Calculated properties

When Ga$_2$ZnLa$_8$ in C2/m is calculated with DFT (r2SCAN), the electrons per atom (filled shells, Ga 4s) is 1.2, the band centre from the Fermi level (filled shells, Ga 4s) is -5.85 eV, the electrons per atom (filled shells, Ga 4p) is 2.1 and the band centre from the Fermi level (filled shells, Ga 4p) is -1.38 eV.
We ran r2SCAN+rVV10 on AcTl$_5$Se$_4$ in C2/m and found that its electrons per atom (filled shells, Se 4p) is 4.5 and its band centre from the valence band top (filled shells, Se 4p) is -1.83 eV.
When C$_{16}$H$_{30}$Cl$_4$N$_4$O$_2$U in P$\bar{1}$ is calculated with r2SCAN+rVV10, the electrons per atom (filled shells, Cl 3p) is 5.5 and the band centre from the valence band top (filled shells, Cl 3p) is -1.03 eV.
When Ti8CN4 in P-4m2 is calculated with DFT (r2SCAN), the electrons per atom (filled shells, Ti 3d) is 2.7, the band centre from the Fermi level (filled shells, Ti 3d) is -2.56 eV, the electrons per atom (filled shells, C 2p) is 3.4, the band centre from the Fermi level (filled shells, C 2p) is -3.64 eV, the electrons per atom (filled shells, N 2p) is 4.2 and the band centre from the Fermi level (filled shells, N 2p) is -5.42 eV.
When La2Zn15Al2 in R-3m is calculated with DFT (r2SCAN), the electrons per atom (filled shells, La 5d) is 3.3, the band centre from the Fermi level (filled shells, La 5d) is -2.37 eV, the electrons per atom (filled shells, La 4f) is 0.2, the band centre from the Fermi level (filled shells, La 4f) is -1.67 eV, the electrons per atom (filled shells, Zn 3d) is 10 and the band centre from the Fermi level (filled shells, Zn 3d) is -7.92 eV.
We ran DFT (r2SCAN) on IrTc$_3$ in P6$_3$/mmc and found that its electrons per atom (filled shells, Tc 4d) is 6.0, its band centre from the Fermi level (filled shells, Tc 4d) is -2.84 eV, its electrons per atom (filled shells, Ir 5d) is 7.8 and its band centre from the Fermi level (filled shells, Ir 5d) is -3.48 eV.
We ran DFT (r2SCAN) on PdIrLa$_2$C in P4/mmm and found that its electrons per atom (filled shells, La 5d) is 2.0, its band centre from the Fermi level (filled shells, La 5d) is -2.50 eV, its electrons per atom (filled shells, La 4f) is 0.2, its band centre from the Fermi level (filled shells, La 4f) is -2.09 eV, its electrons per atom (filled shells, Ir 5d) is 7.6 and its band centre from the Fermi level (filled shells, Ir 5d) is -3.04 eV.
We ran DFT (r2SCAN) on Al$_4$PtIrSc$_2$ in Amm2 and found that its electrons per atom (filled shells, Sc 3d) is 1.8, its band centre from the Fermi level (filled shells, Sc 3d) is -2.11 eV, its electrons per atom (filled shells, Ir 5d) is 8.2, its band centre from the Fermi level (filled shells, Ir 5d) is -3.07 eV, its electrons per atom (filled shells, Pt 5d) is 9.0 and its band centre from the Fermi level (filled shells, Pt 5d) is -4.29 eV.